formula  space group  system  theory  remark  result
vacancy-ordered double perovskite Cs2SnCl6  Fm-3m  +2.4% biaxial strain in the (001) plane, other dimensions held  PBEsol  doubtful  orientationally averaged effective hole mass (harmonic average) 1.893 mₑ
trigonal Zn₃S₂Se  P3m1, no. 156  (0001) biaxial strain, ε = -3%  PET-MAD-S 1.6 (machine-learned potential)  -  strain energy E_s 17.54 meV/atom; avg. in-plane stress (+ = tension) -4.713 GPa